Calculated properties

Formula	Space group	Functional	Result
SrTeO4	C2/c	DFT (PBEsol)	lowest optical phonon frequency at Γ (imaginary shown as negative) 70.09 cm⁻¹; ε_∞ (isotropic average) 3.859; orientationally averaged refractive index in the long-wavelength limit 1.964
HfZrTiS6	Cm	rVV10	lowest optical phonon frequency at Γ (imaginary shown as negative) -76.52 cm⁻¹